First-principles data

| Formula | Case | Theory | Remark | Result |
|---|---|---|---|---|
| non-crystalline Ga<sub>2</sub>O<sub>3</sub> | Ga atom (bonded to 4 O; 2.86 Å from the defect) at an O vacancy holding one H (charge -1; as H on metal; the missing O was bonded to 3 Ga; nearest metals Ga at 1.7 Å, Ga at 1.9 Å, Ga at 2.2 Å, Ga at 2.7 Å and Ga at 3.2 Å) | DFT (r2SCAN) | such values missed their lab check; a learned potential made the glass; metals trap two of the electrons, and in HSE06 such forms are almost never as stable as charge +1 | ⁷¹Ga quadrupole coupling constant (C_Q) 27.1 MHz; asymmetry parameter η of the electric field gradient tensor 0.60 |
| amorphous phase of InGaZnO<sub>4</sub> (3 K/ps quench) | Ga atom (bonded to 5 O at 1.85 to 2.22 Å), defect-free, quenched sample 3 | r2SCAN with semicore states | such values missed their lab check; a learned potential made the glass | ⁷¹Ga quadrupole coupling constant (C_Q) -16.1 MHz |